r2SCAN run on InGaZnO₄ (amorphous, low density, 5.53 g/cm³), Ga atom (bonded to 4 O at 1.82 to 1.91 Å), quenched, defect-free, sample ID 6 (remark: such values missed their lab check; a learned potential made the glass; the sign means little, as η is near 1) finished: C_Q(⁷¹Ga) = 17.8 MHz, asymmetry parameter of the nuclear quadrupole interaction = 0.96
r2SCAN run on glassy Ga₂O₃, Ga atom (bonded to 5 O at 1.89 to 2.02 Å), quenched, defect-free, sample ID 1 (remark: such values missed their lab check; a learned potential made the glass) finished: C_Q(⁷¹Ga) = 18.4 MHz, asymmetry parameter of the nuclear quadrupole interaction = 0.07
LAK on r²SCAN geometries run on amorphous InGaO_x (In/Ga = 1/5), Ga atom (bonded to 4 O at 1.80 to 1.94 Å), quenched, defect-free, sample ID 2 (remark: such values missed their lab check; a learned potential made the glass) finished: C_Q(⁷¹Ga) = -22.7 MHz